DFT results

Crystal	Case	Functional	Remark	Longest Mo-N bond length in the adsorbate [Å]	Longest C-N bond length in the adsorbate [Å]	C–H bond distance in the adsorbate [Å]
Mo(N(CH<sub>3</sub>)<sub>2</sub>)4 adsorbed on Mo(321) at a precoverage of 16.2 B per nm²	1.67 nm² cell	rev-vdW-DF2	includes a transfer of charge that depends on the cell, and is probably overstated	1.95	1.47	1.15